| crystal | symmetry | case | method | remark | enthalpy of formation [eV/atom] |
|---|---|---|---|---|---|
| Co3 Ge1 Mo3 Si2 Sn1 | No. 6 | - | PET-OMat-S (machine-learned potential) | - | -0.11 |
| scandium aluminum oxide ScAlO3 | No. 140 | - | WC | doubtful: it includes the strain energy of another functional's geometry | -3.16 |
| strontium iron hydride Sr2FeH6 | No. 225 | - | GGA-PBE | - | -0.50 |
| NiCd4 intermetallic | No. 139 | - | GGA-PBE | - | 0.11 |
| NiCo2B | Pnma | - | GGA-PBEsol | - | -0.23 |
| lanthanum zirconium indium carbide La3Zr3In2C2 | No. 115 | - | DFT-LDA | doubtful: it includes the strain energy of another functional's geometry | -0.30 |
| indium gallium antimonide InGaSb2 | No. 8 | Cm order with 54% unlike pairs | GGA-PBEsol | - | -0.06 |
| B2 Fe4 P1 Ru1 | No. 140 | - | GGA-PBE | - | -0.27 |
| Br3 N1 Y2 | No. 72 | - | r²SCAN | - | -2.19 |
| Fe7Pt intermetallic | No. 229 | - | DFT-LDA | - | 0.05 |
| FeCo3Ni intermetallic | No. 160 | - | PET-OMat-S (machine-learned potential) | - | 0.02 |
| HgZn5Se2Te4 | P3m1 | - | DFT-LDA | - | -0.42 |
| strontium nickel germanide SrNi2Ge2 | No. 139 | - | GGA-PBE | - | -0.50 |
| LuSc3O6 | R3 | - | GGA-PBE | - | -3.54 |
| NaZn2Ge2 | I4/mmm | - | r²SCAN | - | -0.13 |
| hafnium zirconium nitride HfZrN2 | No. 187 | - | GGA-PBE | - | -1.71 |
| indium aluminum nitride In3AlN4 | No. 156 | - | r²SCAN | - | -0.39 |
| hafnium tantalum oxide HfTa3O8 | No. 65 | - | GGA-PBE | doubtful: it includes the strain energy of another functional's geometry | -2.70 |
| As1 Cr1 O7 P1 | No. 4 | - | PBE+U | - | -2.08 |
| Al1 Ba2 O6 Sb1 | No. 123 | - | GGA-PBEsol | - | -2.50 |
| strontium calcium manganese oxide SrCaMn4O8 | No. 71 | - | PBE+U | - | -2.33 |
| TiSiO4 | Imm2 | - | GGA-PBEsol | - | -2.87 |
| niobium silicide Nb3Si | No. 221 | - | PET-OMAD-S (machine-learned potential) | - | -0.27 |
| iron tin arsenide Fe5Sn2As | No. 55 | - | GGA-PBE | - | 0.15 |